| Formula | Space group | Method | Bulk modulus [GPa] |
|---|---|---|---|
| Si2Te3 | P-31m, No. 162 | LDA | 35 |
| Zr2SnN | R3m, No. 160 | PBEsol | 153 |